With MACE-MPA-0 (machine-learned potential), we obtain for TaMg3N3 (Cmcm) ((100) plane strained biaxially by -2%) a cell volume per atom of 12.9 Å^3/atom.
Calculations on Al4Sb3As (R-3m) with SOGGA yield a cell volume per atom of 21.5 Å^3/atom.